DFT results

When the reaction Ge2H6(g) + Cl* → GeH3* + GeH3Cl(g) (exchange with a surface group; the two bonds swap partners) at a surface Ge atom on Ge(110):Cl (lateral cell area of 1.36 nm²) is calculated with RPBE//r2SCAN+rVV10 (remark: not checked against measurements; a higher saddle may lie on the way; includes the strain of a crowded layer; other bonds change too; the products lie above the transition state; the saddle covers only a later part of the step), the surface reaction barrier from the adsorbed reactant, E_act is -0.20 eV, the ΔETS with reactants at infinite separation as reference is -0.06 eV and the Ea,overall incl. desorption (largest energy increase from any state to a later one) is 0.14 eV.